formula & case & theory & remark & result \\
\hline
the reaction C2H6* → 2 CH3* on Ir(100) & - & RPBE//rev-vdW-DF2 & only an estimate, as no saddle converged; the reactant is unbound in this method, so this means little & activation barrier from the adsorbed reactant 1.73 eV \\
the reaction HCOOH* → HCO* + OH* on Rh(211) precovered with 1.7 hfac per nm² & 1.78 nm² cell, hfac: hexafluoroacetylacetonate & RPBE//rev-vdW-DF2 & the layer has a lower arrangement that the search missed; the search may have missed a lower arrangement of the layer & activation barrier from the adsorbed reactant 0.99 eV; reverse activation barrier from the separately adsorbed products 1.48 eV \\
splitting of surface-bound HCOOH into surface-bound HCOO and H on the ruthenium (0001) surface already carrying 1.3 cyclopentadienyl ligands per square nanometer & cell cross-section 1.59 nm^2 & rev-vdW-DF2 & this method missed its lab check on clean surfaces' barriers & activation barrier from the adsorbed reactant 0.18 eV; reverse activation barrier from the separately adsorbed products 1.42 eV \\